Computed values

Crystal & System & Functional & Interatomic distance r(Si-Ge) for the bond to the departing group [angstrom] & d(Si–O) of the new bond [angstrom] & Angle between the newly formed bond and the leaving-group bond [°] \\
\hline
2nd intermediate in Si-Ge cleavage with OH⁻(aq) as the etching species and the SiH2(GeH3)-GeH3 cluster standing in for SiGe & no further explicit waters, etchant at 1 mol/L, associative path; at this point: with the bond broken and a new group on the center & B3LYP-D4/C-PCM & 4.134 & 1.659 & 50 \\